First-principles data

LiCuPu2S5 (#36) by r2SCAN → mean Bader charge (Li) 0.89 e, mean Bader charge (Cu) 0.63 e, mean Bader charge (Pu) 1.89 e, mean Bader charge (S) -1.06 e
U2FeAl20 (#121) by r2SCAN → mean Bader charge (Fe) -6.42 e, mean Bader charge (Al) 0.26 e
Y3Sc2 (C2/c) by r2SCAN → mean Bader charge (Sc) -0.55 e
Cs3U2NpSe9 (#164) by r2SCAN+rVV10 → mean Bader charge (Cs) 0.81 e, mean Bader charge (U) 1.99 e, mean Bader charge (Np) 1.89 e, mean Bader charge (Se) -0.92 e
La4IrSb (#11) by r2SCAN → mean Bader charge (La) 1.04 e, mean Bader charge (Ir) -2.34 e, mean Bader charge (Sb) -1.81 e
Pa2ZrSe6 (C2/m) by r2SCAN+rVV10 → mean Bader charge (Pa) 2.10 e, mean Bader charge (Zr) 2.04 e, mean Bader charge (Se) -1.04 e
Cs2CoCrSe4 (#70) by r2SCAN+rVV10 → mean Bader charge (Cs) 0.81 e, mean Bader charge (Co) 0.69 e, mean Bader charge (Cr) 1.15 e, mean Bader charge (Se) -0.86 e
C8H11N5 (P-1) by r2SCAN+rVV10 → mean Bader charge (H) 0.10 e
LaY2Bi2 (#127) by r2SCAN+rVV10 → mean Bader charge (La) 0.78 e, mean Bader charge (Y) 1.42 e, mean Bader charge (Bi) -1.81 e
Tl3Ce3VSe8 (R-3m) by r2SCAN+rVV10 → mean Bader charge (Tl) 0.58 e, mean Bader charge (Ce) 1.81 e, mean Bader charge (V) 1.46 e, mean Bader charge (Se) -1.08 e
Sr2CuNpS5 (#36) by r2SCAN → mean Bader charge (Sr) 1.55 e, mean Bader charge (Cu) 0.54 e, mean Bader charge (Np) 1.99 e, mean Bader charge (S) -1.13 e
PuNI (#129) by r2SCAN+rVV10 → mean Bader charge (Pu) 2.03 e, mean Bader charge (N) -1.43 e, mean Bader charge (I) -0.59 e
GdPuH2I4 (#187) by r2SCAN+rVV10 → mean Bader charge (Gd) 1.83 e, mean Bader charge (Pu) 1.71 e, mean Bader charge (H) -0.60 e, mean Bader charge (I) -0.58 e
Y6AlSe4 (#63) by r2SCAN+rVV10 → mean Bader charge (Y) 1.48 e, mean Bader charge (Al) -2.38 e, mean Bader charge (Se) -1.63 e
RbPuAu2Sb2 (#164) by r2SCAN+rVV10 → mean Bader charge (Rb) 0.76 e, mean Bader charge (Pu) 1.57 e, mean Bader charge (Au) -0.85 e, mean Bader charge (Sb) -0.32 e
CeCuPH (#164) by r2SCAN → mean Bader charge (Ce) 1.68 e, mean Bader charge (Cu) 0.05 e, mean Bader charge (P) -1.20 e, mean Bader charge (H) -0.53 e